Computed values

According to HSE06+D3(BJ), substitutional Ta on the Sn site (site 4 of 4) in ordered SnS1.5Se0.25Te0.25 [No. 156] (substitution level 1/16) has a substitution energy E_sub of -1.08 eV.